Simulation summary

According to r2SCAN+rVV10 with HSE06 band edges, Ca2SnO4(010)/CoAl2O4(111) has a VBO (Ca2SnO4 − CoAl2O4) of -0.345 eV and a CBO (Ca2SnO4 − CoAl2O4) of -0.958 eV.